DFT results

1. MoWSe2Te2 (P3m1), +1.5% uniaxial strain along [11-20], other dimensions held: DFT-HSE06 calculated smallest valence-to-conduction band gap at the same k-point 1.518 eV